At the DD-PBE0 on HSE06 geometries level, a Li-on-Zn substitution next to an O monovacancy in InGaZnO4 [P2/m] (Ga and Zn ordered in rows, charge 0, spin 1/2, on the O site with 3 In and 1 Zn at a mean 2.12 Å, about Cs symmetry, nucleus: In with 5 O at 2.13 to 2.21 Å, 3.38 Å from the atom with the most spin, mean of 2 alike) (remark: this charge is never the stable one; the isotropic part lacks core polarization) shows a ¹¹⁵In isotropic hyperfine constant of 963 MHz and a ¹¹⁵In anisotropic HF coupling A_aniso (A∥ = A_iso + 2A_aniso) of 28.3 MHz.
At the rev-vdW-DF2 level, an ordered monolayer of the amine C8H19N (R-NH2 → RNH2*, R = octyl) on bare Cu(111) (3.64 molecules per nm², 1 per cell) shows a count of tail torsion angles in the gauche state of 0 per cell, a mean count of surface attachment bonds of 1 per molecule and a bond length between the molecule's anchoring N atom and the substrate Cu of 2.18 Å.
At the detailed balance with unit sticking on r2SCAN+rVV10//rev-vdW-DF2 level, a TiF4 surface species on C54-TiSi2(131) with Si and Ti in the outermost layer (axis lengths a < b < c) (remark: the same calculation in rev-vdW-DF2 missed its lab check on binding energies; some starts fell apart, so it may be short-lived) shows a log10 k_des (s⁻¹) at 200 °C of -13.7, a log10 k_des (s⁻¹) at 300 °C of -8.5 and a log10 k_des (s⁻¹) at 400 °C of -4.8.
At the PBE0-D3(BJ)//ωB97X-D3(BJ) level, gaseous 1,3-C4F6 (name: hexafluoro-1,3-butadiene) shows a first vertical ionization energy of 9.78 eV and a first adiabatic ionization energy of 8.78 eV.
According to ωB97M-V//r2SCAN+rVV10 with a CCSD(T) cluster correction, the etch step (*N)2(*NH)Si(NH2) + HF(g) + NH3(g) → (*N)(*NH)SiF(NH2) + *NH + NH3(g) (HF breaking the Si-N back bond (to *N), with NH3 as the proton's relay) on β-Si3N4(0001) with 6.0 NH2 and 6.0 NH per nm² (1.50 nm² cell) (remark: r2SCAN+rVV10 missed its lab check on barriers; a better way to the gas may need less) has an overall activation barrier including product desorption (maximum energy increase from any state to a subsequent one) of 1.78 eV.
At the LAK with a full core hole on r2SCAN geometries level, an O atom (neighbours Ga at 1.88 Å (which has 5 O), In at 2.07 Å (6 O), In at 2.20 Å (6 O)) in amorphous phase of In-Ga-Zn-O with 2:1:1 cation stoichiometry (melt-quench model no. 1, without defects, 1 eV smearing, energy calibration from the experimental ZnO peak position) (remark: such values missed their lab check; a learned potential made the glass) shows a rising-edge energy at 0.25 Mb in the O K-edge absorption spectrum of 531.41 eV, an E_centroid (O K-edge XAS, 528–548 eV) of 538.47 eV, a position of the 1st of 4 absorption peaks at the O K edge of 533.6 eV, an energy of the 2nd of 4 peaks in the O K-edge XANES of 536.1 eV, an energy of the 3rd of 4 absorption maxima at the oxygen K edge of 541.3 eV and a position of the 4th of 4 absorption peaks at the O K edge of 542.9 eV.
At the rev-vdW-DF2//r2SCAN+rVV10 level, the reaction MoO2Cl2 → MoO2Cl* + Cl* at a full inhibitor layer of butylphosphonic acid (bound by BuPO3H2 → PC4H10O3* + ½ H2; 5.4 per nm²) on bare W(110) (1.48 nm² cell) (remark: not checked against measurements; an inhibitor lifts off the surface, over an unknown barrier; from a constrained structure, not a true saddle; includes a rearrangement of the surface; the inhibitors move aside, over an unknown barrier; the top may be a constrained point on the way into the layer) shows a ΔE_TS (vs. separated reactants) of 0.64 eV.
According to r2SCAN, Ga-doped wurtzite Al0.67Sc0.33N with Ga on 8.33% of cation sites ((0001) epitaxial film, -2% biaxial strain, alloy modeled by one Al28Sc16Ga4N48 SQS) (remark: not checked against measurements) has a basal-plane static dielectric constant at fixed strain of 9.42 and a static relative permittivity ε_r along c at constant strain of 11.74.
According to r2SCAN, a F interstitial next to a H interstitial in wurtzite GaN (charge 0, Cs symmetry, atom: the defect's H, with 1 N as neighbours) has a d(H···F) in N–H···F (nearest facing acceptor) of 1.91 Å, a N···F distance to the nearest acceptor that the N–H bond points toward of 2.31 Å and a θ(N-H...F) to the closest acceptor in front of the N-H bond of 100 degrees.
At the PBE0-D3(BJ) on r2SCAN+rVV10 geometries level, the reaction Si-O + H2O → Si-OH + H-O of one molecule with one Si-O bond in MgSiO3 with an amorphous structure (at a 1.62 Å scissile bond chosen as representative, where the attacked silicon has 4 O ligands and the leaving oxygen binds 1 Si and 2 Mg at 98° and 130° to the bond) (remark: barely checked against measurements; a learned potential made the glass; other bonds change too; probably about 0.2 eV too low, to judge by coupled cluster on molecules; the search is unsure in glasses with a metal; the attacked bond doesn't fully break) shows a saddle-point energy (isolated molecule + pristine glass taken as zero) of 1.61 eV.
At the r2SCAN with HSE06 band edges level, an As interstitial in α-quartz GeO2 [P3_121] (remark: a lower state may be missing; a charge may not be stable; an unsure finite-size correction; the carriers may be the host's own; the host's gap may be too narrow; the carriers probably lie mostly on the host's atoms) shows a transition level (+3/+5) above E_v of 0.10 eV and a transition level (+3/+5) below E_c of 5.38 eV.
According to r2SCAN-D4/SMD//B3LYP-D4, the aqueous cleavage of the Si-Si bond of Si(SiH3)2(OH)-SiH3 (a cluster model of silicon) by HF2⁻ (3 further explicit waters, etchant at 1 mol/L, associative path) (remark: this method missed its lab check; the change with temperature is unreliable; rough, as its top isn't a saddle) has a per-bond log10 TST rate (rate in s⁻¹) for 1 M etchant at T = 80 °C of 0.2.
At the LAK with a full core hole on r2SCAN geometries level, an O atom (of a hydroxyl; neighbours In at 2.15 Å (which has 6 O), In at 2.24 Å (5 O), In at 2.36 Å (6 O); H at 1.065 Å; 1.06 Å from the defect) at interstitial H (charge +1; as a hydroxyl; nearest metals In at 2.6 Å, In at 2.6 Å, In at 2.7 Å, In at 2.8 Å and In at 2.8 Å) in a-InZnO (In:Zn = 1:1) (smeared by 1 eV, energy axis anchored to the peak position measured for ZnO) (remark: such values missed their lab check; a learned potential made the glass; includes a lasting rearrangement of the glass) shows a rising-edge energy at 0.25 Mb in the O K-edge absorption spectrum of 532.48 eV, an E_centroid (O K-edge XAS, 528–548 eV) of 539.44 eV, a position of the 1st of 2 absorption peaks at the O K edge of 533.8 eV and an energy of the 2nd of 2 peaks in the O K-edge XANES of 540.7 eV.
According to HSE06 on r2SCAN+rVV10 geometries, t-ZrO2:Y (P42/nmc) with 6.25% Y on the cation sublattice and 1.56% charge-compensating V_O on the O sublattice (cell and ions relaxed to zero stress, single Zr30Y2O63 SQS cell) (remark: the same calculation in r2SCAN+rVV10 missed its lab check) has a total energy difference with respect to the polar Pca2_1 polymorph of 4.4 meV per formula unit.
At the LAK + Boltzmann transport with a constant mean free path level, LaZn5 [P6/mmm] (at the r2SCAN equilibrium geometry) (remark: not checked against measurements) shows a relative resistivity change in a transverse magnetic field (orbital effect, averaged over three axes, B times mean free path of 100 T nm) of 1.7 %, a relative resistivity change in a transverse magnetic field (orbital effect, averaged over three axes, B times mean free path of 1000 T nm) of 39 %, an orbital contribution to the longitudinal magnetoresistance at Bλ = 100 T nm, averaged over x, y and z of 0.76 % and an orbital contribution to the longitudinal magnetoresistance at Bλ = 1000 T nm, averaged over x, y and z of 15 %.
According to HSE06, Ir on Ge's site in diamond-cubic Ge [Fd-3m] (net spin 1 μB at charge 0 and 0 μB at charge -1) (remark: the spin is unsure; such values missed their lab check) has a lattice relaxation energy in charge state 0, starting from the relaxed structure of charge state -1 of 0.18 eV, a Huang-Rhys parameter for charge state 0, from the relaxed geometry of charge state -1 of 17, an effective harmonic phonon energy of the q = 0 potential energy curve in the 0/-1 configuration coordinate diagram of 11 meV, a lattice relaxation energy in charge state -1, starting from the relaxed structure of charge state 0 of 0.17 eV, a Huang-Rhys parameter for charge state -1, from the relaxed geometry of charge state 0 of 16 and an effective harmonic phonon energy of the q = -1 potential energy curve in the 0/-1 configuration coordinate diagram of 11 meV.
At the PBE0-D3(BJ)/SMD//B3LYP-D4 level, the reaction HF + SiHF2(OH) → SiF3(OH) + H2 in aqueous solution (1 M undissociated species in pure water, implicit solvent only) (remark: checked against only a few measurements; the continuum hydrates HF too weakly) shows a reaction free energy at 25 °C of -98.9 kJ mol⁻¹.
At the harmonic transition-state theory on optB88-vdW//rev-vdW-DF2 level, the dissociation step *CNH → *NH + *C on the (111) facet of Ni (remark: the same calculation in rev-vdW-DF2 missed its lab check on barriers) shows a log10 k_fwd (s⁻¹) at 200 °C of -5.6, a log10 k_fwd (s⁻¹) at 300 °C of -2.6, a log10 k_fwd (s⁻¹) at 400 °C of -0.6 and a log10 k_b (s⁻¹ per site, unit coverages) at 300 °C of 0.9.
At the scalar-relativistic ωB97M-V level, an isolated neutral N–Sn atom pair (most stable electronic state found, E = 0 for the dissociated atoms) (remark: not checked against measurements) shows a two-body interaction energy at 0.45 Å separation of 991.7 eV, a two-body interaction energy at 0.5 Å separation of 734.8 eV, a two-body interaction energy at 0.6 Å separation of 411.1 eV, a two-body interaction energy at 0.7 Å separation of 240.3 eV, a two-body interaction energy at 0.8 Å separation of 146.2 eV and a two-body interaction energy at 0.9 Å separation of 91.60 eV.
At the ωB97M-V/C-PCM//B3LYP-D4 level, the aqueous cleavage of the Si-C bond of Si(OH)3-C2H5 (a cluster model of a low-k film, as made or after a plasma) by water (3 further explicit waters, in pure water, dissociative path) (remark: this method missed its lab check; no saddle was found, so a constrained structure stands in for it) shows a ΔG‡(TS2) with respect to the separated reactants for Si–O bond formation at 25 °C of 139.1 kJ mol⁻¹.
At the HSE06 level, a Ge atom (bonded to 1 H at 1.52 Å and 3 Ge at 2.46 to 2.52 Å; 0.2 Å into the Ge from the interface) in a stack of atomistic model 2 of GeO2 on the (001) surface of germanium (remark: one small model of the interface) shows a ground-state Ge partial charge from intrinsic atomic orbitals of 0.04 e.
According to LAK with a full core hole on r2SCAN geometries, an O atom (neighbours Ga at 1.84 Å (which has 4 O), Ga at 1.89 Å (5 O), Zn at 1.92 Å (5 O)) in amorphous phase of In-Ga-Zn-O with 1:1:2 cation stoichiometry (melt-quench model no. 2, without defects, 1 eV smearing, energy calibration from the experimental ZnO peak position) (remark: not checked against measurements; a learned potential made the glass) has a cross section at the 1st of 3 maxima in the O K-edge NEXAFS spectrum of 1.00 Mb, a peak absorption cross section at the oxygen K edge (2nd peak out of 3) of 1.18 Mb and an O K-edge NEXAFS cross section at the 3rd of 3 maxima of 0.37 Mb.
According to r2SCAN, a Zn atom (bonded to 4 O; 2.55 Å from the defect) at interstitial H (charge +1; as a hydroxyl; nearest metals Zn at 2.4 Å, Zn at 2.5 Å, In at 2.6 Å, Ga at 2.6 Å and In at 2.7 Å) in amorphous phase of In-Ga-Zn-O with 1:3:2 cation stoichiometry (remark: not checked against measurements; a learned potential made the glass; without the cell's charged background, about 0.2 eV higher per unit of positive charge; with the core hole its sign may differ) has an initial-state ΔBE(Zn 1s) vs. the Zn mean in the defect-free film of -0.11 eV and an initial-state chemical shift of the Zn 1s XPS binding energy from the same atom's defect-free value of 0.12 eV.
At the HSE06 level, interstitial H in diamond cubic Si [Fd-3m] (charge -1) (remark: from a small supercell, whose images affect the defect strongly) shows a hydrogen–silicon separation for the 8th to 10th closest neighbouring silicon atoms of 2.88 Å and a k_stretch(H–Si) for the 8th–10th nearest Si of 0.1 eV/Å².